Computed values

hybrid DFT (HSE06) predicts that CuF (F4̄3m) has a calculated VBM–CBM gap of 0.5 eV.
LAK gives hexagonal CrH (P63/mmc) a bulk elastic modulus of 66 GPa. Measurements on it find a bulk modulus of 248 GPa (298 K, DAC XRD compression).